{"compound": "alpha-quartz silicon(IV) oxide", "system": "Na_{i}–Hf_{Si} center, N↑ − N↓ equivalent to 0 μB at q = +1 and 1 μB at q = 0", "method": "DD-r2SCAN + one-dimensional multiphonon theory with HSE06 coupling", "remark": "one charge is never the lowest (negative U); from an extrapolated curve; near or past the s-wave limit, so it only shows fast capture; such values missed their lab check badly, and real capture can be far faster", "direct MPE electron capture cross section at 300 K (initial charge +1) [cm²]": 8.2e-12}